DFT results

Q: What does MACE-MPA-0 (machine-learned potential) give for HfZn2SiO6 in R3 (remark: doubtful)?
A: The energy of mixing from ZnHfO3 and ZnSiO3 in the R3c structure is -13.40 meV/atom.